Computed values

Co₅Y₂Ge₄ (space group Fmmm) / r²SCAN / mean Bader basin volume (Y) 15.6 Å³ / mean Bader basin volume (Co) 14.7 Å³ / mean Bader basin volume (Ge) 17.0 Å³
CaKCsCl₄ (space group I4mm) / r2SCAN+rVV10 / mean Bader basin volume (Cs) 38.5 Å³ / mean Bader basin volume (K) 24.5 Å³ / mean Bader basin volume (Ca) 12.4 Å³ / mean Bader basin volume (Cl) 36.3 Å³
LiLa2Ir4Ge3 (space group P-4m2) / r²SCAN / mean Bader basin volume (Li) 3.1 Å³ / mean Bader basin volume (La) 20.3 Å³ / mean Bader basin volume (Ir) 23.6 Å³ / mean Bader basin volume (Ge) 15.3 Å³
ReCsOF₆ (space group P2₁/c) / r²SCAN / mean Bader basin volume (Cs) 36.1 Å³ / mean Bader basin volume (Re) 8.0 Å³ / mean Bader basin volume (O) 16.4 Å³ / mean Bader basin volume (F) 15.0 Å³
La2MnRh3P4 (space group P-4m2) / r²SCAN / mean Bader basin volume (La) 19.9 Å³ / mean Bader basin volume (Mn) 12.3 Å³ / mean Bader basin volume (Rh) 17.3 Å³ / mean Bader basin volume (P) 17.2 Å³
Sr2PdAl4Si3 (space group P-4m2) / r²SCAN / mean Bader basin volume (Sr) 18.6 Å³ / mean Bader basin volume (Pd) 27.8 Å³ / mean Bader basin volume (Al) 10.1 Å³ / mean Bader basin volume (Si) 31.8 Å³
ScYLi₂S₄ (space group P2/m) / r²SCAN / mean Bader basin volume (Li) 3.8 Å³ / mean Bader basin volume (Y) 13.8 Å³ / mean Bader basin volume (Sc) 10.2 Å³ / mean Bader basin volume (S) 30.5 Å³
ZnNi₅Sc₄ (space group P4/mmm) / r²SCAN / mean Bader basin volume (Sc) 10.7 Å³ / mean Bader basin volume (Ni) 18.4 Å³ / mean Bader basin volume (Zn) 12.7 Å³